Calculated properties

| Formula | Symmetry | Theory | Result |
|---|---|---|---|
| DyAgZrS<sub>4</sub> | Imma, no. 74 | DFT (r2SCAN) | energy spacing of the two uppermost valence bands 0.09 eV |
| Co<sub>5</sub>FeO<sub>12</sub> | C2/m, no. 12 | r²SCAN+U+rVV10 | Fe local moment 2.84 Bohr magnetons |
| SrY<sub>2</sub>Ir<sub>9</sub> | R-3m, no. 166 | DFT (r2SCAN) | V/N 17.8 Å^3/atom |
| YPtAl | P2<sub>1</sub>/m, no. 11 | DFT (r2SCAN) | average net Bader charge per Y atom 1.71 e; average net Bader charge per Pt atom -3.18 e; average net Bader charge per Al atom 1.47 e |